According to r2SCAN + Landauer transport, Sn at the Σ3 (111)[1-10] STGB in bcc W (substitutional solute on the W site, 1.44 atoms nm⁻²) (remark: this method missed its lab check on pure metals' clean boundaries; the functionals differ widely on the added resistance; may not be converged) has a specific resistance added to the clean boundary's of 0.020 fΩ m², a specific resistance of 1.49 fΩ m², a mean electron reflection probability of 55.8 % and a Landauer conductance per area of 0.3740 ×10¹⁵ S/m².